Computed values

- La₂IrPt₃Al₄ (P4̄m2): DFT-r2SCAN density of electronic states at εF 0.69 per eV per atom
- Rh₆CuGa₅ (Cmmm): DFT-r2SCAN density of electronic states at εF 0.24 per eV per atom
- Rb₄NaF₆ (R3̄c): DFT-r2SCAN density of electronic states at εF 1.03 per eV per atom
- SrCaPd4 (F-43m): DFT-r2SCAN density of electronic states at εF 0.44 per eV per atom
- Sc6C2NS3 (C2/m): DFT-r2SCAN density of electronic states at εF 0.18 per eV per atom
- Sc₂Nb₄Ga₃C₃ (C2/c): DFT-r2SCAN density of electronic states at εF 0.55 per eV per atom
- Pd7Cu2Au3 (Fmmm): DFT-r2SCAN density of electronic states at εF 0.63 per eV per atom
- Ca₃RuN₃ (P6₃/m): DFT-r2SCAN density of electronic states at εF 0.20 per eV per atom
- Mg₂ZnIn₈ (P4/mmm): DFT-r2SCAN density of electronic states at εF 0.39 per eV per atom
- CaPdPtGa₂ (P4/nmm): DFT-r2SCAN density of electronic states at εF 0.53 per eV per atom
- Ca₃Ag₃Sb₂As (P6̄2m): DFT-r2SCAN density of electronic states at εF 0.004 per eV per atom
- Cr₅Al (Cmmm): DFT-r2SCAN density of electronic states at εF 0.015 per eV per atom